{"formula": "TaMo4Se10", "sg": "P1", "xc": "DFT-PBEsol", "N(E) within ~0.4 eV of EF [states/eV per atom]": 0.362}
{"formula": "trigonal Sr₂Ag₆Sn", "sg": "#164", "xc": "PET-MAD-S 1.6 (machine-learned potential)", "remark": "without LO-TO splitting", "highest phonon wavenumber at q = 0 (without LO–TO splitting) [1/cm]": 148}
{"formula": "rhombohedral BaSc₂Ni₉", "sg": "#166", "case": "point defect Lu_Sc, 25% Lu doping", "xc": "SOGGA", "remark": "doubtful", "total magnetic moment per cell [μ_B]": 1.373}
{"formula": "tetragonal YZrBi(100)", "sg": "#129", "case": "10.8 Å thick film", "xc": "N12", "N(E) within ~0.2 eV of EF [states/eV per atom]": 1.068}
{"formula": "Ba2Au4Sn3Sb", "sg": "C222", "case": "Li substituting for Au (site 1 of 3), 1 in 12", "xc": "DFT-r2SCAN", "substitution energy [eV]": -0.10}
{"formula": "orthorhombic Si₃C(001)", "sg": "#63", "case": "5.0 Å thick film", "xc": "DFT-HSE06", "remark": "doubtful: it includes the strain energy of another functional's geometry", "surface energy γ [J/m²]": 1.67}
{"formula": "orthorhombic YNi₅B₂", "sg": "#71", "case": "point defect V_Y⁰, 32-atom cell, chemical potentials of the pure elements", "xc": "DFT-r2SCAN", "defect formation enthalpy ΔHf [eV]": 4.62}
{"formula": "cubic Mn₂₃C₆", "sg": "#225", "case": "point defect Co_Mn (3-fold site), 1/23 substitution", "xc": "DFT-r2SCAN", "remark": "doubtful", "N(E) within ~0.4 eV of EF [states/eV per atom]": 0.702, "electron spin polarization in an energy window around EF [%]": 0.99, "total magnetic moment per cell [μ_B]": 23.84, "largest single-site spin moment (m_max) [μ_B]": 3.623}
{"formula": "tetragonal Sr₃Au₂Sn(110)", "sg": "#123", "case": "8.0 Å thick film", "xc": "DFT-r2SCAN", "surface energy γ [J/m²]": 0.56}
{"formula": "hexagonal NaY₃SiS₇", "sg": "#173", "case": "point defect Naᵢ⁰, periodic cell with 24 atoms", "xc": "DFT-r2SCAN", "theoretical width of the largest electronic gap close to EF [eV]": 2.081, "theoretical gap between the highest occupied and lowest unoccupied levels [eV]": 0.189}
{"formula": "tetragonal Zr₅Al₃(101)", "sg": "#140", "case": "12.0 Å thick film", "xc": "DFT-r2SCAN", "nearest-neighbor distance averaged over all atoms [angstrom]": 2.833, "film thickness t from the outermost nuclear positions [angstrom]": 10.63, "min. internuclear distance [angstrom]": 2.700}
{"formula": "BaZnInGa2", "sg": "Imm2", "case": "(100) surface, 11.3 Å film", "xc": "mBEEF", "remark": "doubtful: it includes the strain energy of another functional's geometry", "surface energy γ [J/m²]": 0.68}
{"formula": "NiCO5", "sg": "P1", "xc": "DFT-HSE06", "remark": "doubtful: the run may have ended in a false, metastable or unconverged electronic or spin state", "CBM effective mass [m₀]": 5.36}
{"formula": "hexagonal HfTiPd₄Al₂(112̄0)", "sg": "#187", "case": "10.6 Å thick film", "xc": "rev-vdW-DF2", "theoretical VBM–CBM gap [eV]": 0.00}
{"formula": "orthorhombic Hf₃Zr₂Mn(100)", "sg": "#65", "case": "9.7 Å thick film", "xc": "r2SCAN+rVV10", "vacuum work function [eV]": 3.97}
{"formula": "hexagonal Ni₃AgIn₂", "sg": "#187", "case": "point defect Si_In (6-fold site), 1/12 substitution", "xc": "DFT-r2SCAN", "N(E) within ~0.4 eV of EF [states/eV per atom]": 0.669}